Simulation summary

TiN(001)–amorphous Ta2O5–TiN(001) junction with O added at an areal density of 5.2 nm⁻², O atom (bonded to 1 H at 0.97 Å, 1 Ti at 2.06 Å and 1 Ta at 2.13 Å; bonded to the added H; 2.0 Å into the amorphous Ta2O5 from the electrode's outer plane) at interstitial H (2.4 Å into the amorphous Ta2O5 from the electrode's outer plane) in a stack; LAK ΔSCF on r2SCAN geometries (remark: atoms' shifts narrowly missed their lab check; one small model of the interface; the shift's zero is unsure by a few tenths of an eV); O 1s core-level shift (CLS) referenced to the average binding energy 3 to 5.5 Å from the metal in amorphous Ta2O5 with the defect absent: 1.33 eV